Li2Nb4O11 (C2/c), (311) surface by DFT-r2SCAN -> surface energy σ 0.9 J/m^2